a free-standing (101) film of 6 cation layers cut from tetragonal (P42/nmc) ZrO2 (indexed on a 3.6 × 3.6 × 5.2 Å cell, bare, doped with 1 Ca for Zr and 1 O vacancy per 45 Å² cell, dopants in the outermost cation layer) was studied in one-shot HSE06 on r²SCAN+rVV10 orbitals and geometries (remark: the same calculation in r2SCAN+rVV10 missed its lab check; the doped film is only metastable with the dopants in the middle; includes a rearrangement of a face with the dopants in the middle), where its segregation energy of calcium relative to the middle of the film, negative if favourable equals -1.481 eV per Ca.